HSE06 on r2SCAN+rVV10 geometries predicts that Gd in place of Hf at the 180° domain wall on (010) in polar orthorhombic (Pca21) Hf0.5Zr0.5O2 (with the tetragonal pattern kept and the polar layers in register, cations ordered in planes that alternate along c, charge -1, defect at (0, 0, 0) of the non-polar parent's cell, one defect per 53 Å² of wall) (remark: not checked against measurements; the wall is held partway through a step, so it depends on the defects' spacing; uncorrected for its images' field, which can attract the wall) has a binding energy to the wall (positive if they attract) of 0.124 eV.
TASK on r2SCAN geometries predicts that the 4H polytype of SiC (P6₃mc) in which phosphorus occupies 1.56% of the carbon sites (7.6×10²⁰ dopants per cm³) (neutral dopant in a periodic supercell, hexagonal site with 4 Si neighbors, undoped r2SCAN lattice parameters, 3m site symmetry, without SOC) (remark: not checked against measurements; another form is close in energy, and other methods may prefer it) has a band velocity relative to the undoped band's (corrected for the array's band folding, at the Fermi surface) of 1.01, a spectral weight kept by the unfolded band (at the Fermi surface) of 98 %, a share of the band on P (at the Fermi surface) of 2.2 % and a share of the band on the replaced atom before doping (at the Fermi surface) of 0.3 %.
r2SCAN gives interstitial H in a stack of amorphous HfO2 between TiN(111) electrodes with 5.2 more O per nm² (0.9 Å from the electrode's outer plane at interface 1, 8.6×10¹³ per cm²) (remark: one site in one model; includes a wider rearrangement of the stack; only its sign was checked against measurements) a shift of the electron barrier (positive if the effective work function rises) of 0.25 eV.
HSE06 on r2SCAN geometries gives an H atom (neighbours Zn at 1.60 Å (which has 3 O), Zn at 1.86 Å (4 O); nearest O at 2.40 and 2.50 Å) at interstitial H (charge -1; as H on metal; nearest metals Zn at 1.6 Å, Zn at 1.9 Å, Ga at 2.2 Å, Ga at 3.0 Å and Ga at 3.1 Å) in amorphous Ga-Zn mixed oxide with a molar Ga-to-Zn ratio of 1:1 (remark: such values missed their lab check, which had only other elements; a learned potential made the glass; usually not the lowest form at this charge) a quadrupole coupling C_Q of ²H of 0.062 MHz and a field-gradient asymmetry η of 0.23.
LAK on r2SCAN geometries predicts that an O atom (bonded to 2 In and 1 Ga; 2.86 Å from the defect) at an O vacancy holding two H (charge +2; as one H on metal and a hydroxyl; the missing O was bonded to 2 In, 1 Ga and 1 Zn; nearest metals Zn at 2.0 Å, Ga at 2.1 Å, In at 2.5 Å, In at 2.9 Å and Ga at 3.2 Å) in amorphous indium gallium zinc oxide with an atomic ratio of In:Ga:Zn = 1:2:1 (remark: such values missed their lab check; a learned potential made the glass) has a quadrupole coupling C_Q of ¹⁷O of 4.42 MHz.
HSE06 on r2SCAN geometries predicts that an O atom (bonded to 1 In, 1 Ga and 1 Zn; 3.11 Å from the defect) at an O vacancy holding two H (charge 0; as two H on metals; the missing O was bonded to 2 In, 1 Ga and 1 Zn; nearest metals In at 1.6 Å, Ga at 1.8 Å, Zn at 2.7 Å, In at 3.3 Å and Ga at 3.8 Å) in amorphous In-Ga-Zn oxide (In:Ga:Zn = 1:3:2) (remark: such values missed their lab check; a learned potential made the glass; the structure isn't a minimum in HSE06; includes a lasting rearrangement of the glass) has a quadrupole coupling C_Q of ¹⁷O of 5.26 MHz.
scalar-relativistic ωB97M-V predicts that the Ca–Ru pair (neutral atoms, isolated) (lowest-energy state found, with respect to the isolated atoms) (remark: not checked against measurements) has an interaction energy (1.2 Å apart) of 41.01 eV, an interaction energy (1.3 Å apart) of 24.59 eV, an interaction energy (1.4 Å apart) of 14.14 eV, an interaction energy (1.5 Å apart) of 7.656 eV, an interaction energy (1.6 Å apart) of 3.826 eV and an interaction energy (1.8 Å apart) of 0.717 eV.
DLPNO-CCSD(T)/CBS//B3LYP-D4 plus ωB97M-V/SMD solvation gives the aqueous oxidation of the Si-Si bond of SiH2(SiH3)-SiH3 (a cluster model of silicon) by H2O2 with H3O⁺ (one-step oxidation mechanism, with 3 additional explicit waters, etchant as a preformed complex at 1 M) (remark: this method missed its lab check) a Gibbs energy barrier at 25 °C (largest rise from the reactants or any minimum reached first) of 125.5 kJ/mol and a log10 of the Eyring rate per bond in s⁻¹ (25 °C, 1 mol/L of preassociated etchant) of -9.2.
unimolecular rate theory on r2SCAN-D4//PBE0-D3(BJ) predicts that gaseous Al(CH3CH(CH2)CH3)Cl2 (10 Pa diluted in 100 Pa N2) (remark: the same calculation in ωB97M-V missed its lab check on main-group rates) has a log10 of the total one-step unimolecular decomposition rate in s⁻¹ (100 °C) of -2.3, a log10 of the total one-step unimolecular decomposition rate in s⁻¹ (200 °C) of 0.8, a log10 of the total one-step unimolecular decomposition rate in s⁻¹ (300 °C) of 2.9, a log10 of the total one-step unimolecular decomposition rate in s⁻¹ (400 °C) of 4.3 and a temperature at which the total one-step unimolecular decomposition rate reaches 0.01 s⁻¹ of 110 °C.
ωB97M-V//ωB97X-D3(BJ) predicts that gas-phase bond cleavage in MnOCl2⁻ yielding MnOCl + Cl⁻ (remark: not checked against measurements; spin-contaminated) has a dissociation energy at 0 K of 2.76 eV.
transition-state theory on r2SCAN+rVV10 gives the reaction CHO2* + H2O → HCOOH + OH* at a full inhibitor layer of HCOOH (bound by HCOOH + NH2* → CHO2* + NH3; 4.3 per nm²) on a-Si3N4 slab terminated by NH2 (4.3 nm⁻²) and NH (4.3 nm⁻²) (supercell area 1.16 nm², p_gas = 10 Pa) (remark: this method missed its lab check on layers' densities and losses; its edge-sharing tetrahedra may be unusually reactive; one patch of a glass that a learned potential made; the slab has a lower form) a Arrhenius activation energy of the reaction from the adsorbed state (250 °C) of 0.71 eV, a log10 of the prefactor of the reaction from the adsorbed state in s⁻¹ (250 °C) of 10.9, a log10 of the rate constant of the reaction from the adsorbed state in s⁻¹ (250 °C) of 4.1, a log10 of the reverse rate constant in s⁻¹ (250 °C) of 8.0 and a log10 of the reaction probability per collision (250 °C) of -7.0.
r2SCAN+rVV10 gives Cl on Te's site in 2H-MoTe2 (P63/mmc) (remark: this charge state isn't settled) a distance from the Cl atom to its nearest neighbour, Mo (charge 0) of 2.45 Å and a displacement of the Cl atom from the lattice site (charge 0) of 0.27 Å.